Calculated properties

OH-terminated m-ZrO$_2$(-111) (4.5 bridging OH nm⁻²), Pt atom (bonded to 8 C) of intact adsorbed Pt(MeCp)Me3, surface coverage 0.75 nm⁻² by HSE06 ΔSCF on r²SCAN+rVV10 geometries (remark: its lab check passed, but had no case like this; its calibration, in a metal, may not carry over; less sure for a transition metal in a compound) → Pt 4f7/2 core-level binding energy (CLBE, from the surface's pre-adsorption vacuum level, aligned to one measured peak) 78.38 eV